With r²SCAN, we obtain for In4AsSb3 in Pmm2 a relative energy vs. I4̄2m ordering of 2.022 meV/atom.